formula	case	functional	remark	breaking Ru-C bond distance at the TS [Å]	transition-state imaginary-mode wavenumber with immobile slab atoms, sign dropped [1/cm]	net charge on the adsorbate at the saddle point (Bader partitioning) [e]	ZPVE correction to the forward barrier height [eV]
reaction Ru(chd)* → Ru* + chd* on Ru(0001) precovered with 1.9 C6H6 per nm²	1.59 nm² cell, chd: 1,3-cyclohexadiene	rev-vdW-DF2	the saddle is mainly another motion than the bond's breaking	3.49	163	-0.29	-0.08